amorphous InGaZnO_x (In/Ga/Zn molar ratio 2/1/2), O atom (bonded to 2 Ga and 2 Zn; 3.08 Å from the defect) at an O vacancy (charge +2; the missing O was bonded to 2 In and 1 Zn; nearest metals In at 2.2 Å, In at 2.3 Å, Zn at 2.5 Å, Zn at 2.9 Å and Ga at 3.5 Å)
functional: HSE06 on r2SCAN geometries
remark: such values missed their lab check; a learned potential made the glass
quadrupole coupling C_Q of ¹⁷O: -3.30 MHz

N2O* dissociation to NO* and N* on the PhEt-covered Mo(110) surface (1.7 PhEt/nm²), 1.75 nm² cell, PhEt: ethylbenzene
functional: harmonic transition-state theory on r2SCAN+rVV10//rev-vdW-DF2
remark: the same calculation in rev-vdW-DF2 missed its lab check on clean surfaces' barriers; it may split as it lands; the search may have missed a lower arrangement of the layer
log10 of the forward rate constant in s⁻¹ (200 °C): 7.2
log10 of the forward rate constant in s⁻¹ (300 °C): 8.2
log10 of the forward rate constant in s⁻¹ (400 °C): 9.0

clean monoclinic HfO2(001), ordered monolayer of the alcohol C10H5F17O (R-OH → RO* + H*, R = 1H,1H,2H,2H-perfluorodecyl, H* on a surface anion), 1.9 molecules per nm², 1 per cell
functional: r2SCAN+rVV10 on rev-vdW-DF2 geometries
remark: not checked against measurements; the surface may rebuild to a lower form; the reference surface relaxed to a lower form
reaction energy per molecule (from the uncoated surface and the gas, negative if favourable): -3.39 eV

pristine Ru(0001), ordered monolayer of the carboxylic acid C12H25NO2 (R-COOH → RCOO* + ½ H2, R = 11-aminoundecyl), 3.97 molecules per nm², 1 per cell
functional: r2SCAN+rVV10 on rev-vdW-DF2 geometries
remark: not checked against measurements
reaction energy per molecule (from the uncoated surface and the gas, negative if favourable): -2.42 eV
work function of the uncoated surface: 5.17 eV

ordered Hf0.5Zr0.5O2 (space group Pc, #7), substitutional Rh on the Hf site, polar orthorhombic phase, Hf and Zr in alternate (001) planes, charge 0, spin 1/2, about C1 symmetry, nucleus: Hf with 7 O at 2.02 to 2.35 Å, 3.44 Å from the atom with the most spin
functional: DD-PBE0 on HSE06 geometries
net spin on the atom (in its Voronoi cell): 0.000 electrons

clean p(2×2)-reconstructed Ge(100) surface with asymmetric dimers, gain peak (mostly the antisymmetric deformation of CH3 bonded to Si) in the infrared difference spectrum (after less before, reacting groups only, field normal to the surface, 20 cm-1 line width) of the step SiMe3(NMe2) → SiMe3* + NMe2*, 1.3 nm² cell
functional: r2SCAN+rVV10
remark: the product may have lower forms
harmonic wavenumber: 1443 cm-1

wurtzite gallium mononitride, pair made of substitutional Mg on the Ga site and substitutional Ca on the Ga site, charge -1, spin 1/2, about Cs symmetry, nucleus: Ga with 4 N at 1.94 to 1.95 Å, 3.35 Å from the atom with the most spin
functional: PBEsol on HSE06 geometries
quadrupole coupling eQVzz/h of ⁶⁹Ga: 3.69 MHz
net spin on the atom (in its Voronoi cell): -0.001 electrons

wet-chemical oxidation of the Ge-Ge bond in the germanium model cluster GeH2(GeH3)-GeH3 by aqueous peracetic acid containing HF, 3 further explicit waters, etchant at 1 mol/L, its parts already together, one-step oxidation
functional: ωB97M-V/SMD//B3LYP-D4
remark: this method missed its lab check
Gibbs energy of the reactant complex relative to the separated reactants (25 °C): 22.7 kJ/mol

amorphous In-Zn oxide (In:Zn = 5:1), O atom (bonded to 3 In and 1 Zn; 2.40 Å from the defect) at interstitial H (charge -1; as H on metal; nearest metals In at 1.9 Å, In at 1.9 Å, In at 2.3 Å, In at 3.0 Å and Zn at 3.6 Å)
functional: r²SCAN
remark: not checked against measurements; a learned potential made the glass; usually not the lowest form at this charge; without the cell's charged background, about 0.2 eV higher per unit of positive charge; with the core hole its sign may differ
initial-state O 1s binding-energy shift (relative to its element's mean in the defect-free film): 0.32 eV
initial-state O 1s binding-energy shift (relative to the same atom without the defect): -0.27 eV

Cp–SiCl bond breaking, cyclo[CH(SiCl)CHCHCHCH]* → (Cp)* + SiCl*, on Mo/Si-terminated tetragonal MoSi2 (110)
functional: harmonic transition-state theory on RPBE//rev-vdW-DF2
log10 of the forward rate constant in s⁻¹ (200 °C): 6.3
log10 of the forward rate constant in s⁻¹ (300 °C): 7.6
log10 of the forward rate constant in s⁻¹ (400 °C): 8.6
log10 of the backward rate constant in s⁻¹ (300 °C, per site at unit coverages): 8.4

hydroxylated α-Al2O3(0001) with a bridging OH density of 15.3 nm⁻², band of the rock of CH3 bonded to Si (mixed with the bend of OH bonded to two Al; the highest in wavenumber of 3 such; 3 modes per cell) at the reacting site before the step O-SiMe3* + ZnEt2 → O-ZnEt* + SiMe3Et (earlier: SiMe3(NMe2) binds at O-H and loses NMe2 as HNMe2), 1.4 nm² cell
functional: PBEsol
remark: such values missed their lab check in r2SCAN+rVV10
harmonic wavenumber (intensity-weighted mean): 803 cm-1

HfN (space group Fm-3m), interstitial Cl, most stable site, Cl takes a site of N and pushes that atom out, Cl next to 4 N and 6 Hf, host N displaced off the lattice sites, Cl taken from Cl2 gas
functional: r2SCAN+rVV10 on rescaled r2SCAN geometries
remark: not checked against measurements; the small cell strains the interstitial, raising its energy
solution energy (without zero-point energy): 7.29 eV
solution energy (with zero-point energy from r2SCAN): 7.34 eV

ferroelectric Pca2_1 Hf0.5Zr0.5O2(001) film sandwiched between Ir(111) electrodes under short-circuit conditions, 8 cation planes thick, ordered alloy, fcc Ir strained to fit the film, abrupt single-domain model, polarization counted from cubic fluorite
functional: TASK on r2SCAN+rVV10 geometries
remark: not checked against measurements; the electrode is strained by up to 6.7%
out-of-plane electric field in the film (negative if it opposes the polarization): 2.8 MV/cm

free-standing (101) slab of tetragonal (P42/nmc) Hf0.5Zr0.5O2 with 6 cation layers, indexed on a 3.6 × 3.6 × 5.2 Å cell, Hf and Zr in alternate planes, with 2 H2O taken up on each face, doped with 2 Gd for Hf and 1 O vacancy per 45 Å² cell, dopants in the middle layers
functional: one-shot HSE06 on r2SCAN+rVV10 orbitals and geometries
remark: not checked against measurements; sensitive to the arrangement of H; the k-mesh can miss a band edge; 4f levels left out
ionisation energy (face with the higher vacuum level before doping): 7.67 eV
ionisation energy (face with the lower vacuum level before doping): 7.10 eV
electron affinity (face with the higher vacuum level before doping): 2.25 eV
electron affinity (face with the lower vacuum level before doping): 1.68 eV
calculated band gap (counting any surface states): 5.42 eV

short-circuited ZrB2(0001)/Al0.75Y0.25N(0001)/ZrB2(0001) capacitor with a wurtzite film and B-terminated electrodes, 8 cation planes thick, ordered alloy with zigzag chains of the rarer cation, AlB2-type ZrB2 strained to fit the film, abrupt single-domain model
functional: r2SCAN+rVV10
remark: not checked against measurements
mean out-of-plane polar cation-anion offset in the bulk: 0.57 Å

polar orthorhombic (Pca21) ZrO2 with Y on 6.25% of the cation sites and Nb on 6.25% of the cation sites, (001) film at +2% biaxial strain, one quasi-random Zr28Y2Nb2O64 cell, lowest unconstrained path found for polarization reversal in 32 formula units
functional: PBEsol
remark: not checked against measurements; the path passes a structure below both polar states; its saddle is one of uniform reversal
switching barrier: 10.3 meV per formula unit

bare wurtzite ZnO(10-10), reaction AlCl3 → AlCl2* + Cl* (dissociative adsorption), 1.34 nm² cell
functional: r2SCAN+rVV10
remark: charges from the smooth valence density
total Bader charge of the atoms that came from the gas (at the transition state): 0.27 e
total Bader charge of the atoms that came from the gas (with the products adsorbed): 0.29 e

RhSi (space group P213), interstitial C next to a vacancy of Rh, in a hole beside the vacant site
functional: r2SCAN + defect scattering theory
remark: not checked against measurements; only the initial slope, as a whole at.% may add far less
residual resistivity in the dilute limit: 633 μΩ cm per at.%

a free-standing (0001) film of 7 cation layers cut from wurtzite (P63mc) AlN, 2×2 cell, with 3 × (OH⁻ added on the positive face and H⁺ added on the negative face), doped with 1 Ga for Al per 33 Å² cell, dopants in the outermost cation layer at the polarization's negative face
functional: r2SCAN+rVV10
remark: not checked against measurements; sensitive to the arrangement of H
change on doping in the vacuum-level step (polarization's positive face minus polarization's negative face): -0.03 eV

an As dangling bond (backed by three Ga) near the interface of HfO2 on GaAs(110), 1.2 Å into the GaAs from interface 2, the lower (110) face of GaAs against HfO2, total charge +1, reaction: As-H → bare As + H in a nearby bond
functional: r2SCAN + harmonic transition-state theory
remark: one path at one site in one model; the bonds that change differ from those named; a carrier stays in the bands, so the reacting atoms have another charge; only H's modes are counted; no tunnelling; not checked against measurements
kinetic isotope effect on the forward rate, hydrogen over deuterium (at 125 °C): 2.8
kinetic isotope effect on the forward rate, hydrogen over deuterium (at 400 °C): 1.9
kinetic isotope effect on the reverse rate, hydrogen over deuterium (at 125 °C): 2.7
kinetic isotope effect on the reverse rate, hydrogen over deuterium (at 400 °C): 1.9

TiSi2 (titanium disilicide) (space group Cmcm, #63), vacancy-assisted Y migration, on Ti's site, paired with a vacancy of Ti, axes a < c < b
functional: RPBE on r2SCAN geometries
remark: not checked against measurements
solute-vacancy binding energy (positive if they attract): 0.09 eV

Ti2AlC (space group P6_3/mmc, #194), substitutional Au on the C site
functional: r²SCAN
remark: not checked against measurements
solution energy (against bulk Au and diamond): 6.46 eV

La2Si2O7 with an amorphous structure, reaction La-O + CH3OH → La-OCH3 + H-O of one molecule with one La-O bond, mean over 3 typical bonds
functional: rev-vdW-DF2 on r2SCAN+rVV10 geometries
remark: the same calculation in r2SCAN+rVV10 missed its lab check on reaction energies; a learned potential made the glass; the search is unsure in glasses with a metal
reaction energy (from the free gas and the empty glass, negative if favourable): 1.26 eV

gaseous CoH(cod), name: (1,5-cyclooctadiene)hydridocobalt
functional: ωB97M-V//ωB97X-D3(BJ)
remark: spin-contaminated
Co 3d share of the extra electron's orbital in the relaxed anion: 95 %
root-mean-square radius of the extra electron's orbital in the relaxed anion: 0.9 Å